DFT results

## trigonal VTaNbC$_3$ in P$\bar{3}$m1, P$\bar{3}$m1 chemical order, 33% hetero-pairs
DFT-r2SCAN results
formation enthalpy: -0.64 eV/atom

## monoclinic Al$_2$TaSbO$_8$ in P2
DFT-r2SCAN results
formation enthalpy: -2.81 eV/atom

## CaAl2 in P6/mmm, started as P6/mmm
DFT-r2SCAN results
formation enthalpy: -0.28 eV/atom
measured: CaAl2 (Fd-3m): formation enthalpy = -100 kJ/mol, or -0.346 eV/atom

## BaSrW2O8 in I-4
WC results
remark: doubtful: it includes the strain energy of another functional's geometry
formation enthalpy: -2.69 eV/atom

## rhombohedral Mg$_2$Zn$_3$S$_5$ in R3m
PBE+D3(BJ) results
remark: doubtful: it includes the strain energy of another functional's geometry
formation enthalpy: -1.11 eV/atom

## cubic ZrSiO$_4$ in F$\bar{4}$3m
DFT-PBEsol results
remark: doubtful: it includes the strain energy of another functional's geometry
formation enthalpy: -3.06 eV/atom
measured: ZrSiO4 (zircon, I41/amd): formation enthalpy = -2033.4 kJ/mol (298 K)

## AuInSn2 in P-3m1
DFT-PBE results
formation enthalpy: -0.08 eV/atom

## beta-Sb2Te3 in C2/m
DFT (LDA) results
formation enthalpy: -0.06 eV/atom
measured: Sb2Te3 (R-3m): formation enthalpy = -13.9 kcal/mol, or -0.121 eV/atom (298 K, EMF)